low-density amorphous InGaZnO4 (4.75 g/cm³), O atom (bonded to 2 In, 1 Ga and 1 Zn; 3.35 Å from the defect) at an O vacancy (charge 0; the missing O was bonded to 1 In and 2 Ga; nearest metals In at 1.6 Å, Ga at 1.6 Å, Ga at 2.5 Å, Ga at 3.3 Å and Ga at 3.6 Å) by LAK on r²SCAN geometries (remark: such values missed their lab check; a learned potential made the glass; includes a lasting rearrangement of the glass) → quadrupole coupling C_Q of ¹⁷O 2.53 MHz
amorphous In-Ga-Zn-O (In:Ga:Zn = 2:1:1), O atom (bonded to 3 In and 1 Zn; to 1 In, 1 Ga and 1 Zn without the defect; 3.36 Å from the defect) at interstitial H (charge -1; as a hydroxyl; nearest metals Ga at 2.4 Å, Zn at 2.6 Å, Ga at 2.6 Å, Ga at 2.6 Å and In at 2.9 Å) by r2SCAN (remark: such values missed their lab check; a learned potential made the glass; the structure isn't a minimum in HSE06; metals trap two of the electrons, and in HSE06 such forms are almost never as stable as charge +1; includes a lasting rearrangement of the glass) → quadrupole coupling C_Q of ¹⁷O -0.88 MHz, field-gradient asymmetry η 0.51
amorphous In-Ga oxide (In:Ga = 1:1), O atom (bonded to 1 In and 2 Ga at 1.84 to 2.23 Å), defect-free, quenched sample 3 by r2SCAN (remark: such values missed their lab check; a learned potential made the glass) → quadrupole coupling C_Q of ¹⁷O 5.35 MHz, field-gradient asymmetry η 0.32
amorphous In-Ga-Zn-O (In:Ga:Zn = 4:2:3), O atom (bonded to 1 In and 2 Zn; to 1 In and 3 Zn without the defect; 3.29 Å from the defect) at interstitial H (charge -1; as a hydroxyl; nearest metals Ga at 2.4 Å, Zn at 2.6 Å, Zn at 2.8 Å, In at 2.9 Å and Ga at 3.0 Å) by HSE06 on r²SCAN geometries (remark: such values missed their lab check; a learned potential made the glass; metals trap two of the electrons, and in HSE06 such forms are almost never as stable as charge +1) → quadrupole coupling C_Q of ¹⁷O 4.15 MHz